At the r²SCAN on r²SCAN+rVV10 geometries level, a surface Al atom (bonded to 5 O, and to O of the adsorbate; 1.9 Å below the adsorbate-free surface's top heavy atom) beside intact adsorbed MeSO3H on non-crystalline Al2O3 carrying 7.2 OH per nm² of surface (surface concentration Γ = 0.90 nm⁻²) (remark: one small patch, and a learned potential made the glass; the surface is metastable, as it has a lower form; at best metastable, as a reacted form is lower) shows a ground-state Bader charge of Al of 2.53 e and a Bader charge on Al in the core-hole state, including the charge of the hole of 2.98 e.